First-principles data

IrAsO4 (space group C2/c) was studied in MACE-MPA-0 (machine-learned potential), where its bulk modulus B equals 105 GPa.
GaAlCo2Fe2Ti2 (space group P-4m2) (in the Ti2Fe2Ir2AlGa lattice) was studied in MACE-MPA-0 (machine-learned potential), where its bulk modulus B equals 102 GPa.
Within PET-OMat-S (machine-learned potential), SrCaAu2Si2 (space group P-3m1) is found to have a bulk modulus B of 61 GPa.
InB6Sb7 (space group R3) was studied in SevenNet-0+D3(BJ) (machine-learned potential), where its bulk modulus B equals 104 GPa.
Sn3Pd7 (space group C2/m) was studied in PET-OMat-S (machine-learned potential), where its bulk modulus B equals 132 GPa.
Within PET-MAD-S 1.6 (machine-learned potential), SnCu2P2 (space group P-3m1) is found to have a bulk modulus B of 90 GPa.
Within PET-OMat-S (machine-learned potential), Zn2Cu2Pb3P4 (space group P-3m1) is found to have a bulk modulus B of 66 GPa.
In experiments on InN (wurtzite, P63mc), the bulk modulus is 140 GPa (300 K, adiabatic, derived from measured elastic constants). Within DFT (PBEsol), indium(III) nitride (space group P4_2/mnm) is found to have a bulk modulus B of 125 GPa.
MoTa2Ti (space group Immm) was studied in PET-OMat-S (machine-learned potential), where its bulk modulus B equals 171 GPa.
Sn2ZnPbSeS3 (space group Cm) was studied in PET-OMat-S (machine-learned potential) (remark: doubtful: it relaxed to a cell whose proportions differ from the given one's by over 8%), where its bulk modulus B equals 12 GPa.
As measured, SrO (rocksalt, Fm-3m) has a bulk modulus of 88 GPa (adiabatic). Within r2SCAN meta-GGA, zinc-blende SrO (space group F-43m) (remark: doubtful) is found to have a bulk modulus B of 66 GPa.
Within PET-MAD-S 1.6 (machine-learned potential), GeNbF6 (space group Fm-3m) is found to have a bulk modulus B of 62 GPa.
CoMoTi (space group Imm2) was studied in DFT (PBEsol), where its bulk modulus B equals 214 GPa.
Within PET-OMat-S (machine-learned potential), RuFe2Cr (space group P4mm) (remark: not the ground state) is found to have a bulk modulus B of 170 GPa.
PbZnCu2S4 (space group P-42m) was studied in PET-OMAD-S (machine-learned potential), where its bulk modulus B equals 69 GPa.
MoCr4In (space group F-43m) was studied in r2SCAN meta-GGA, where its bulk modulus B equals 229 GPa.
CoMo5W2 (space group Pmmm) was studied in PET-OMat-S (machine-learned potential), where its bulk modulus B equals 240 GPa.
Within MACE-MPA-0 (machine-learned potential), GaNi2S4 (space group Fd-3m) is found to have a bulk modulus B of 88 GPa.
PdHf2N (space group Cmcm) was studied in DFT (PBEsol), where its bulk modulus B equals 202 GPa.
Within DFT (PBEsol), LaSH (space group P-6m2) is found to have a bulk modulus B of 87 GPa.
Within HSE06 hybrid DFT, MnNiSe2O8 (space group P-3m1) (remark: not the ground state) is found to have a bulk modulus B of 91 GPa.
HgLiRbTe2 (space group I-4m2) was studied in DFT (PBEsol), where its bulk modulus B equals 21 GPa.
Ta7Ge (space group Pm-3) (in the V7Ge lattice) was studied in DFT (PBEsol), where its bulk modulus B equals 557 GPa.
AlNi5Re (space group P4/mmm) was studied in HSE06 hybrid DFT, where its bulk modulus B equals 179 GPa.